GGA-PBEsol predicts that a sheet of AgGaSSe has an avg. NN distance rNN of 2.416 Å, a geometric thickness (center to center of the outermost atoms) of 3.969 Å, a lattice parameter along the a axis of 3.957 Å and an average nearest-neighbor distance at the 4-coordinate Ag site of 2.359 Å.
GGA-PBEsol gives monoclinic O8 Si3 Sn1 in #12 a mean atomic volume of 8.9 A^3/atom.
r²SCAN gives trigonal Hg1 S4 Zn3 in #156 (-0.75% biaxial strain in the (0001) plane) a directional harmonic mean hole mass ⟨1/mh*⟩⁻¹ of 0.483 m_0.
r²SCAN gives a two-dimensional structure of Hf2 S8 Sn1 Ti1 a valence band maximum below the vacuum level of 6.61 eV.
GGA-PBEsol gives Sr2PbTiO6 in P4/mmm a ρ of 6.481 g/cm3, an avg. NN distance rNN of 2.140 Å, a lattice parameter along the a axis of 4.078 Å, a unit cell dimension c of 8.109 Å and an average nearest-neighbor distance at the 6-coordinate Pb site of 2.082 Å.
GGA-PBEsol gives tetragonal Al1 As4 Ga4 Sb1 in #119 a ρ of 5.073 g/cm3, an avg. NN distance rNN of 2.479 Å, a lattice parameter along the a axis of 4.076 Å, a unit cell dimension c of 28.66 Å and an average nearest-neighbor distance at the 4-coordinate Sb site of 2.589 Å.
GGA-PBE predicts that fcc Ir in Fm-3m has a N(E) within ~0.2 eV of EF of 0.973 states/eV per atom and a mean Fermi speed of 7.541 10⁵ m/s.
HSE06@PBE gives monoclinic Ba1 C2 Cd1 Cl2 N2 S2 in #6 a calculated Eg^dir of 3.604 eV.
GGA-PBEsol gives half-Heusler HfNiPb a mean atomic volume of 19.1 A^3/atom.
GGA-PBEsol predicts that rhombohedral Bi2 Co1 In2 Ni1 in #160 has a lattice parameter along the a axis of 4.430 Å, a unit cell dimension c of 22.23 Å, a ρ of 10.09 g/cm3, an avg. NN distance rNN of 2.667 Å, a minimum first-shell distance around Ni of 2.658 Å and a longest Ni bond length in the first coordination shell of 2.932 Å.
LDA gives cubic Mn1 Sn1 in #198 (on the lattice of MnGe) a N(E) within ~0.2 eV of EF of 0.609 states/eV per atom, a spin polarization around the Fermi energy of 0.36 % and a maximum spin magnetic moment on a single atom of 2.055 μB.
GGA-PBEsol predicts that monoclinic Nb1 O10 Sb2 Ta1 in #6 (+2.4% biaxial strain in the (001) plane) has a lattice parameter along the a axis of 6.914 Å, a lattice parameter b of 3.915 Å, a unit cell dimension c of 7.691 Å, a ρ of 5.698 g/cm3, an avg. NN distance rNN of 1.949 Å and a minimum first-shell distance around Nb of 1.871 Å.